According to hybrid DFT (HSE06), Pt₃Ge in Imma has a theoretical energy gap of 0.00 eV.

At the hybrid DFT (HSE06) level, BeMg₂SeTe₂ in Imm2 shows an onset of the high-absorption region (α ≥ 10/μm) of 4.297 eV, a R(589 nm) of 17.38 %, an index of refraction n for 589 nm light of 2.430, an extinction coefficient at 589 nm of 0.000, an index of refraction n for 193 nm light of 2.397 and an extinction coefficient at 193 nm of 2.420.

According to DFT-PBEsol, K₂AuAgTe₂ in C2/m has an atomic volume of 36.6 Å^3/atom.

According to rev-vdW-DF2, Bi₃SbS₂Te₄ in R3m has a theoretical energy gap of 0.43 eV.

According to DFT-PBEsol, W₇Ni in Im-3m has a theoretical energy gap of 0.00 eV.

At the MACE-MPA-0 (machine-learned potential) level, Sc₂Cu₆Ge in C2/m (-1.5% uniaxial strain along [100]) shows an atomic volume of 14.7 Å^3/atom.

At the DFT-PBEsol level, Pb₇SnS₈ in Fm-3m shows a bulk modulus of 60 GPa.

At the DFT (r2SCAN) level, Pb2GeSiP4 in I-4 shows a ΔEf of 0.00 eV atom⁻¹.